tetragonal In2AuCu (#123), under 10 GPa pressure
functional: HSE06
lowest optical phonon at the zone centre (negative if imaginary): 71.08 cm⁻¹

trigonal ordered Ga2.5Al1.5N3As (#156)
functional: r2SCAN
lowest optical phonon at the zone centre (negative if imaginary): 40.18 cm⁻¹

rhombohedral RhLiNa2Cl6 (#146)
functional: r2SCAN
lowest optical phonon at the zone centre (negative if imaginary): 67.21 cm⁻¹
mean electronic relative permittivity: 2.946
long-wavelength refractive index (mean over directions): 1.716
birefringence (extraordinary less ordinary index): -0.118

orthorhombic ordered Ga0.4Al0.6P0.8As0.2 (#44)
functional: PBEsol
lowest optical phonon at the zone centre (negative if imaginary): 74.45 cm⁻¹
mean electronic relative permittivity: 9.443
long-wavelength refractive index (mean over directions): 3.073

bismuthinite (Bi2S3) (Pnma)
functional: PET-OMat-S+D3(BJ) (machine-learned potential)
lowest optical phonon at the zone centre (negative if imaginary): 35.61 cm⁻¹

NiAs-type ScTe (#194)
functional: r2SCAN
lowest optical phonon at the zone centre (negative if imaginary): 119.3 cm⁻¹

Ga5Al3Sb4As4 (Amm2), +3% uniaxial strain along [100]
functional: r2SCAN
lowest optical phonon at the zone centre (negative if imaginary): 53.80 cm⁻¹

rhombohedral GeSb2S4 (#166), (0001) in-plane biaxial strain of -3%, no out-of-plane cell relaxation
functional: r2SCAN+rVV10
lowest optical phonon at the zone centre (negative if imaginary): 45.08 cm⁻¹

Heusler GaCo2Fe, (001) in-plane biaxial strain of +2.4%, no out-of-plane cell relaxation
functional: HSE06
lowest optical phonon at the zone centre (negative if imaginary): 186.0 cm⁻¹

rhombohedral ZnMg5O6 (#155)
functional: PBEsol
lowest optical phonon at the zone centre (negative if imaginary): 171.6 cm⁻¹
mean lattice thermal conductivity at 300 K: 24.55 W/(m K)
lattice thermal conductivity across the c axis at 300 K: 18.34 W/(m K)
lattice thermal conductivity along the c axis at 300 K: 36.97 W/(m K)
mean lattice thermal conductivity at 300 K with a single isotope of each element: 25.32 W/(m K)

tetragonal SnAlMn (#107)
functional: HISS
lowest optical phonon at the zone centre (negative if imaginary): 170.7 cm⁻¹

famatinite In0.25Ga0.75As
functional: r2SCAN
lowest optical phonon at the zone centre (negative if imaginary): 71.50 cm⁻¹